Calculated properties

Calculations on BaZnTiSe4 (No. 125) with r²SCAN+rVV10 yield a G-modulus of 17.6 GPa, a Young's modulus E of 44.5 GPa, a Poisson ratio of 0.27, a mass density of 4.62 g/cm³, a B of 31.4 GPa and a universal elastic anisotropy index of 0.26.

Calculations on PbInClF2 (No. 11) with DFT-HSE06 yield a computed smallest direct gap of 3.44 eV, a computed Eg^SOC of 2.92 eV and a computed lowest direct bandgap including spin-orbit interaction of 3.15 eV.

Calculations on MgZr3Cu4 (I4/mmm) with DFT-r2SCAN yield a magnitude of the Cu quadrupole coupling constant of 6.01 MHz and a Cu NQR frequency ν_NQR (highest line) of 3.01 MHz.

With DFT-r2SCAN, we obtain for YPd6Ga (No. 123) a compression modulus of 153 GPa.

With DFT-r2SCAN, we obtain for ScTaRh6 (Fm-3m) a wavelength of the dip in R(λ) of 600 nm and a R_min at the reflectivity dip of 55 %.

Calculations on Ba2Pt3IrO12 (No. 12) with DFT-r2SCAN yield an EFG tensor eigenvalue Vzz for Ba of -1.59 ×10²¹ V/m², a Ba quadrupolar asymmetry parameter ηQ of 0.04, a magnitude of the Ba quadrupole coupling constant of 9.05 MHz and a Ba NQR frequency ν_NQR (highest line) of 4.53 MHz.

With DFT-r2SCAN, we obtain for V4Pd5 (I4/mmm) an average Bader volume per V atom of 11.6 Å³ and an average Bader volume per Pd atom of 16.7 Å³.

Calculations on MnNi3Ga2 (No. 123) with DFT-r2SCAN yield an unscreened Drude plasma frequency ħω_p of 4.98 eV, a minimum unscreened plasma energy over polarizations of 2.71 eV, a lowest-energy plasmon of 15.91 eV, a Q_LSP (−ε′/ε″) at 633 nm of 0.24, an absorptance averaged over the solar spectrum in the opaque limit of 40 % and a T_vis of a 10 nm film of 37 %.

Calculations on Fr2RbZnF6 (No. 225) with DFT-r2SCAN yield a ΔEf of -2.60 eV per atom.

Calculations on Co2AsTe2 (No. 194) with r²SCAN+rVV10 yield an electron occupation of the 3d subshell per cobalt atom of 8.0, a DOS-weighted average of E − EF over occupied Co 3d states of -1.93 eV, an electron occupation of the 4s subshell per arsenic atom of 1.7, a DOS-weighted average of E − EF over occupied As 4s states of -11.72 eV, an electron occupation of the 4p subshell per arsenic atom of 3.6 and a DOS-weighted average of E − EF over occupied As 4p states of -4.32 eV.

With r²SCAN+U, we obtain for CoReO4 (No. 65) a C44 of 75.3 GPa, a C55 of 115 GPa and a C66 of 36.5 GPa.

With r²SCAN+rVV10, we obtain for Ba2Cd2As3 (No. 12) a C44 of 35.5 GPa, a C55 of 32.4 GPa, a C66 of 25.5 GPa, a C15 of -7.5 GPa, a C25 of 3.1 GPa and a C35 of -3.5 GPa.